First-principles data

Calculations on Mg4NiAg3 in P4/mmm with r2SCAN meta-GGA yield a L* of 86, a colour parameter a* of 0.00, a CIE 1976 b* coordinate of -7 and a CIE 1976 a,b chroma of 7.
Calculations on Sr2Ga2Ge3 in Cmcm with r2SCAN meta-GGA yield a L* of 79, a colour parameter a* of 0.00, a CIE 1976 b* coordinate of 3 and a CIE 1976 a,b chroma of 3.
Calculations on CuAl in Pmma with r2SCAN meta-GGA yield a L* of 87, a colour parameter a* of -1, a CIE 1976 b* coordinate of -3 and a CIE 1976 a,b chroma of 3.
With r2SCAN meta-GGA, we obtain for Hf3SnCN in P-3m1 a L* of 80, a colour parameter a* of 0.00, a CIE 1976 b* coordinate of 5 and a CIE 1976 a,b chroma of 5.
Calculations on CaPt5As2 in Immm with r2SCAN meta-GGA yield a L* of 76, a colour parameter a* of -1, a CIE 1976 b* coordinate of 6 and a CIE 1976 a,b chroma of 6.
With r2SCAN meta-GGA, we obtain for ordered Hf0.5Zr0.5As in P63mc a L* of 75, a colour parameter a* of 3, a CIE 1976 b* coordinate of 11 and a CIE 1976 a,b chroma of 11.
Calculations on CoAuTe2 in R-3m with r2SCAN meta-GGA yield a L* of 70, a colour parameter a* of 3, a CIE 1976 b* coordinate of 4 and a CIE 1976 a,b chroma of 5.
With r2SCAN meta-GGA, we obtain for YAu3 in P63/mmc a L* of 84, a colour parameter a* of 1, a CIE 1976 b* coordinate of 19 and a CIE 1976 a,b chroma of 19.
Calculations on Cs2BH4 in P21/m with r2SCAN+rVV10 yield a L* of 30, a colour parameter a* of 21, a CIE 1976 b* coordinate of 36 and a CIE 1976 a,b chroma of 42.
Calculations on HfZn2Ge2 in Cmcm with r2SCAN meta-GGA yield a L* of 82, a colour parameter a* of -1, a CIE 1976 b* coordinate of 0.00 and a CIE 1976 a,b chroma of 1.
With r2SCAN meta-GGA, we obtain for PdPt4Se8 in R-3m a L* of 74, a colour parameter a* of 1, a CIE 1976 b* coordinate of -1 and a CIE 1976 a,b chroma of 1.
With r2SCAN meta-GGA, we obtain for HfNiAu in I4mm a L* of 73, a colour parameter a* of -2, a CIE 1976 b* coordinate of -1 and a CIE 1976 a,b chroma of 3.
Calculations on Sm2Mn3Cu9P7 in P-6 with r2SCAN meta-GGA yield a L* of 76, a colour parameter a* of -1, a CIE 1976 b* coordinate of 3 and a CIE 1976 a,b chroma of 3.
With r2SCAN meta-GGA, we obtain for Ce2IrIn8 in P4/mmm a L* of 81, a colour parameter a* of -1, a CIE 1976 b* coordinate of 4 and a CIE 1976 a,b chroma of 4.
Calculations on CuAg8 in Immm with r2SCAN meta-GGA yield a L* of 96, a colour parameter a* of -1, a CIE 1976 b* coordinate of 11 and a CIE 1976 a,b chroma of 11.
With r2SCAN meta-GGA, we obtain for Na2MgIrO4 in P2/m a L* of 47, a colour parameter a* of -7, a CIE 1976 b* coordinate of 5 and a CIE 1976 a,b chroma of 8.
Calculations on Sc3Ni2IrAl3 in P-62m with r2SCAN meta-GGA yield a L* of 79, a colour parameter a* of -5, a CIE 1976 b* coordinate of 6 and a CIE 1976 a,b chroma of 8.
With r2SCAN meta-GGA, we obtain for Hf2ZnSb3 in P-4m2 a L* of 71, a colour parameter a* of 5, a CIE 1976 b* coordinate of -2 and a CIE 1976 a,b chroma of 5.
Calculations on BaPd5Al2 in Immm with r2SCAN meta-GGA yield a L* of 79, a colour parameter a* of 4, a CIE 1976 b* coordinate of -1 and a CIE 1976 a,b chroma of 4.
With r2SCAN meta-GGA, we obtain for Mg6Pd2Bi in Immm a L* of 87, a colour parameter a* of -2, a CIE 1976 b* coordinate of 5 and a CIE 1976 a,b chroma of 6.
Calculations on Sc3AsTe3 in P63/m with r2SCAN+rVV10 yield a L* of 68, a colour parameter a* of -4, a CIE 1976 b* coordinate of 1 and a CIE 1976 a,b chroma of 4.
Calculations on Y3SbAs2 in P-3m1 with r2SCAN+rVV10 yield a L* of 69, a colour parameter a* of -1, a CIE 1976 b* coordinate of 3 and a CIE 1976 a,b chroma of 3.
Calculations on HfNi4Au in F-43m with r2SCAN meta-GGA yield a L* of 83, a colour parameter a* of 0.00, a CIE 1976 b* coordinate of 16 and a CIE 1976 a,b chroma of 16.
With r2SCAN meta-GGA, we obtain for Ir2Cu3Zn4 in C2/m a L* of 82, a colour parameter a* of 0.00, a CIE 1976 b* coordinate of 6 and a CIE 1976 a,b chroma of 6.